Calculated properties

HSE06 run on TiAu, (100) film, about 14 Å thick, with Ag for the outermost Au (remark: doubtful) finished: WF = 4.15 eV
r²SCAN run on ZrRuIn, (010) film, about 12 Å thick ({001} on the underlying tetragonal axes), with Zn for the outermost In finished: WF = 3.01 eV
HSE06 run on Ca5Mg in No. 123, (110)-oriented surface, thickness t = 8.4 Å finished: WF = 2.85 eV
MS0 run on Sc4Pd5Ag in P4/mmm, (110) surface, 9.3 Å film finished: WF = 3.83 eV